Computed values

Ru(EtCp)2 adsorbed on Al-terminated RuAl(100) precovered with 2.5 CH3 per nm², surface cell area 1.61 nm²; r²SCAN+rVV10//rev-vdW-DF2 (remark: the same calculation in rev-vdW-DF2 missed its lab check on clean surfaces); energy of adsorption (negative = exothermic): -1.13 eV; adsorption energy relative to that on the clean surface (positive = destabilized): -0.34 eV
CF4 adsorbed on Rh(100); RPBE//rev-vdW-DF2 (remark: the same calculation in rev-vdW-DF2 missed its lab check); energy of adsorption (negative = exothermic): 0.08 eV; energy of formation from HF(g), CH4(g) and H2(g): 3.05 eV
Si2Cl6 adsorbed on Si-terminated CoSi2(111) precovered with 3.4 (Cp) per nm², 1.49 nm² cell; RPBE//rev-vdW-DF2 (remark: the same calculation in rev-vdW-DF2 missed its lab check on clean surfaces; the search may have missed a lower arrangement of the layer); energy of adsorption (negative = exothermic): 0.58 eV
SiMe3(NMe2) adsorbed on diamond(111), with one H on each top C atom, coverage 1.14 per nm², intact; RPBE-D3//r²SCAN+rVV10 (remark: not checked against measurements); adsorption energy, defined as E(adsorbate/surface) − E(surface) − E(free adsorbate): -0.48 eV
RuO4 on wurtzite ZnO(0001) hydroxylated with 5.6 bridging OH per square nanometre, 0.92 intact molecules per nm²; r²SCAN+rVV10 (remark: not checked against measurements; the gap nearly closes, so it's sensitive to the cell and method; the slab has an unscreened polarization field; a bond of the surface opens); adsorption energy, defined as E(adsorbate/surface) − E(surface) − E(free adsorbate): -1.19 eV
CO adsorbed on the Si/Ti termination of Ti5Si3(0001); optB88-vdW//rev-vdW-DF2 (remark: the same calculation in rev-vdW-DF2 missed its lab check; the program warned about an electronic state); energy of adsorption (negative = exothermic): -2.53 eV; energy of formation from CH4(g), H2O(g) and H2(g): 0.10 eV
NH2 on clean Nb(110), 0.81 intact molecules per nm²; RPBE (remark: the same calculation in r2SCAN+rVV10 missed its lab check); adsorption energy, defined as E(adsorbate/surface) − E(surface) − E(free adsorbate): -3.30 eV
CO adsorbed on Si-terminated TaSi2(10-12) precovered with 5.9 O per nm², surface cell area 1.53 nm²; optB88-vdW//rev-vdW-DF2 (remark: the same calculation in rev-vdW-DF2 missed its lab check on clean surfaces; the surface itself rearranges); energy of adsorption (negative = exothermic): -1.40 eV; adsorption energy relative to that on the clean surface (positive = destabilized): -0.02 eV
Ta(NtBu)(NEt2)3 adsorbed on Ge(100)-(2×1), with one H on each dimer atom, 0.39 intact molecules per nm²; ωB97M-V//r²SCAN+rVV10 (remark: not checked against measurements); adsorption energy, defined as E(adsorbate/surface) − E(surface) − E(free adsorbate): -1.00 eV
N2 adsorbed on Ru(0001) precovered with 1.3 hfac per nm², 1.59 nm² cell, hfac: hexafluoroacetylacetonate; RPBE//rev-vdW-DF2 (remark: the same calculation in rev-vdW-DF2 missed its lab check on clean surfaces); energy of adsorption (negative = exothermic): -0.22 eV
NF3 adsorbate on a substrate-free WS2 monolayer, 0.72 intact molecules per nm²; ωB97M-V//r²SCAN+rVV10 (remark: not checked against measurements); adsorption energy, defined as E(adsorbate/surface) − E(surface) − E(free adsorbate): -0.19 eV
CH3 adsorbed on Si-terminated IrSi(011) (axes b < a < c) precovered with 8.9 Cl per nm², surface cell area 1.57 nm²; rev-vdW-DF2 (remark: this method missed its lab check on clean surfaces); energy of adsorption (negative = exothermic): -1.96 eV; adsorption energy relative to that on the clean surface (positive = destabilized): 0.74 eV
Ni/Si-terminated NiSi(111) precovered with 1.9 (EtCp) per nm², with SiCl4 adsorbed, surface cell area 1.54 nm²; rev-vdW-DF2 (remark: this method missed its lab check on clean surfaces); energy of adsorption (negative = exothermic): -0.46 eV
MoO2Cl2 adsorbed on bare monoclinic ZrO2(001), coverage 0.93 per nm², intact; RPBE-D3//r²SCAN+rVV10 (remark: not checked against measurements; partly dissociated, with a bond stretched by over 18%; the surface is metastable, as it has a lower form; at best metastable, as a reacted form is lower in r2SCAN+rVV10; a bond of the surface opens); adsorption energy, defined as E(adsorbate/surface) − E(surface) − E(free adsorbate): -2.21 eV
adsorbed CH3Cl on Al-terminated NiAl(100); rev-vdW-DF2 (remark: this method missed its lab check); energy of adsorption (negative = exothermic): -0.49 eV; energy of formation from CH4(g), HCl(g) and H2(g): 0.36 eV
O3 adsorbed on the Ir(211) surface with 1.6 preadsorbed Cp ligands per nm², surface cell area 1.82 nm²; optB88-vdW//rev-vdW-DF2 (remark: the same calculation in rev-vdW-DF2 missed its lab check on clean surfaces; includes a transfer of charge that depends on the cell, and is probably overstated; an adsorbed state may be short-lived; only a state on top of the layer, and a chemisorbed one may have been missed; it may split as it lands); energy of adsorption (negative = exothermic): -0.89 eV
CH3NHCCH on the Al/Cu-terminated (101) facet of the θ phase of CuAl2; rev-vdW-DF2 (remark: this method missed its lab check); energy of adsorption (negative = exothermic): -2.65 eV; energy of formation from CH4(g), NH3(g) and H2(g): 3.32 eV
HI adsorbed on Mo(110) with a precoverage of 1.8 CH2CHCHCH2 nm⁻², surface cell area 1.12 nm²; rev-vdW-DF2 (remark: this method missed its lab check on clean surfaces; the layer has a lower arrangement that the search missed); energy of adsorption (negative = exothermic): -0.86 eV
SiF4/hydroxylated m-HfO2(001), bridging OH density 7.6 nm⁻², 0.95 intact molecules per nm²; rev-vdW-DF2//r²SCAN+rVV10 (remark: not checked against measurements); adsorption energy, defined as E(adsorbate/surface) − E(surface) − E(free adsorbate): -1.15 eV
Al(N(CH3)2)2(Me-amd) adsorbed on Al-terminated Ni2Al3(10-11), Me-amd: N,N'-dimethylacetamidinate; RPBE//rev-vdW-DF2 (remark: the same calculation in rev-vdW-DF2 missed its lab check); energy of adsorption (negative = exothermic): -0.77 eV; energy of formation from Al(s), CH4(g), NH3(g) and H2(g): 7.96 eV
CH2CCH2 adsorbed on the Hf/N termination of HfN(100); r²SCAN+rVV10//rev-vdW-DF2 (remark: the same calculation in rev-vdW-DF2 missed its lab check); energy of adsorption (negative = exothermic): -2.50 eV; formation energy referenced to gas-phase CH4 and H2: 2.70 eV
BF3 adsorbed on fluorinated rutile SnO2(110), with 4.7 terminal F and 4.7 bridging F per nm², coverage 0.78 per nm², intact; rev-vdW-DF2//r²SCAN+rVV10 (remark: not checked against measurements; depends on the slab's thickness); adsorption energy, defined as E(adsorbate/surface) − E(surface) − E(free adsorbate): -0.27 eV
TiBr4 adsorbed on Al-terminated γ-TiAl(110) precovered with 17.5 Al per nm², surface cell area 1.37 nm²; optB88-vdW//rev-vdW-DF2 (remark: the same calculation in rev-vdW-DF2 missed its lab check on clean surfaces); energy of adsorption (negative = exothermic): -1.70 eV; adsorption energy relative to that on the clean surface (positive = destabilized): 0.72 eV
adsorbed NiCl2 on the Ni-terminated δ-phase Ni2Si(100) slab (lattice parameters b < a < c) with a preadsorbed Cl coverage of 5.7 nm⁻², surface cell area 1.05 nm²; RPBE//rev-vdW-DF2 (remark: the same calculation in rev-vdW-DF2 missed its lab check on clean surfaces; an adsorbed state may be short-lived; it may split as it lands); energy of adsorption (negative = exothermic): -1.76 eV; adsorption energy relative to that on the clean surface (positive = destabilized): 0.98 eV
NbI5 on Si-precovered (13.7 nm⁻²), Si-terminated NbSi2(10-12), surface cell area 1.53 nm²; r²SCAN+rVV10//rev-vdW-DF2 (remark: the same calculation in rev-vdW-DF2 missed its lab check on clean surfaces; the surface itself rearranges; the layer has a lower arrangement that the search missed); energy of adsorption (negative = exothermic): -3.02 eV
O2 adsorbed on fluorinated rutile GeO2(110), with 5.6 terminal F and 5.6 bridging F per nm², coverage 0.93 per nm², intact; rev-vdW-DF2//r²SCAN+rVV10 (remark: not checked against measurements; depends on the slab's thickness); adsorption energy, defined as E(adsorbate/surface) − E(surface) − E(free adsorbate): -0.10 eV
NF3 adsorbate on Si(111) with a complete Si–CH3 termination layer, 0.87 intact molecules per nm²; HSE06-D3//r²SCAN+rVV10 (remark: not checked against measurements); adsorption energy, defined as E(adsorbate/surface) − E(surface) − E(free adsorbate): -0.08 eV
HBr adsorbed on AlN(10-10), with one NH2 on each top Al and one H on each top N, coverage 1.08 per nm², intact; ωB97M-V//r²SCAN+rVV10 (remark: not checked against measurements; at best metastable, as a reacted form is lower in r2SCAN+rVV10); adsorption energy, defined as E(adsorbate/surface) − E(surface) − E(free adsorbate): -0.23 eV
aniline adsorbed on hydroxylated MgO(111), with 13.1 bridging OH per nm², 1.09 intact molecules per nm²; r²SCAN+rVV10 (remark: not checked against measurements); adsorption energy, defined as E(adsorbate/surface) − E(surface) − E(free adsorbate): -0.61 eV
AsH3 adsorbed on GaN(0001), with NH2 on three in four of the top Ga atoms and NH3 on the rest, coverage 0.95 per nm², intact; rev-vdW-DF2//r²SCAN+rVV10 (remark: not checked against measurements; the slab has an unscreened polarization field); adsorption energy, defined as E(adsorbate/surface) − E(surface) − E(free adsorbate): -0.19 eV
Al(N(CH3)2)(CH3)2 adsorbed on Al-terminated D023-ZrAl3(110); rev-vdW-DF2 (remark: this method missed its lab check; some starts fell apart, so it may be short-lived); energy of adsorption (negative = exothermic): -1.98 eV; energy of formation from Al(s), CH4(g), NH3(g) and H2(g): 0.86 eV
AlI3* on Al-terminated Al3Ti(110) precovered by N(CH3)2* at 3.6 nm⁻², surface cell area 1.4 nm²; optB88-vdW//rev-vdW-DF2 (remark: the same calculation in rev-vdW-DF2 missed its lab check on clean surfaces; the layer rearranges into a higher form than its reference, and a lower one may exist); energy of adsorption (negative = exothermic): -1.54 eV